First-principles data

- ZrO2 in the tetragonal P42/nmc structure with Al replacing 6.25% of the cations, charge-balanced by vacancies on 1.56% of the O sites, clamped to the polar phase's (001) plane at +1% biaxial strain, in its own lowest orientation, one quasi-random Zr30Al2O63 cell: r²SCAN+rVV10 (remark: the tetragonal cell is distorted, and is tetragonal only on average) mean Bader charge of Al 2.59 e, mean Bader charge of Zr 2.69 e, mean Bader charge of O -1.36 e
- amorphous InGaZnO4 of low density (5.24 g/cm³), H atom (neighbours Ga at 1.62 Å (which has 3 O), In at 2.31 Å (5 O); nearest O at 2.78 and 2.79 Å) at an O vacancy holding one H (charge -1; as H on metal; the missing O was bonded to 2 In and 1 Ga; nearest metals Ga at 1.8 Å, In at 2.2 Å, In at 2.5 Å, Ga at 3.2 Å and In at 3.5 Å): LAK on r²SCAN geometries (remark: such values missed their lab check, which had only other elements; a learned potential made the glass; metals trap two of the electrons, and in HSE06 such forms are almost never as stable as charge +1; includes a lasting rearrangement of the glass) quadrupole coupling C_Q of ²H 0.068 MHz, field-gradient asymmetry η 0.05